Calculated properties

PBE+D3(BJ) predicts that indium substituting for silicon (site 2 of 2) in Si₃CO₈ (space group C2, No. 5) (1 in every 12 substituted) has a net spin moment of the cell of 1 μB and a largest spin moment on one atom of 0.267 μB.
DFT-PBEsol gives neutral antisite niobium on the titanium sublattice in TiNbCo₄ (space group F4̄3m, No. 216) (simulation box of 24 atoms) (remark: doubtful) a net spin moment of the cell of 5.466 μB.
DFT-PBEsol predicts that a neutral Si vacancy (site 1 of 2) in LaSi2NbO8 (space group I-4m2) (36-atom cell) has a net spin moment of the cell of 4 μB and a largest spin moment on one atom of 0.470 μB.
DFT-PBEsol predicts that indium substituting for cadmium (next to 4 Te) in Mg₂Cd₂STe₃ (space group Pmm2, No. 25) (1 in every 8 substituted) (remark: doubtful) has a net spin moment of the cell of 0.496 μB and a largest spin moment on one atom of 0.112 μB.